Calculations on Zr2TiSiO8 [I-4m2] ((001) plane strained biaxially by +2%) with B3LYP yield a calculated energy gap of 5.45 eV.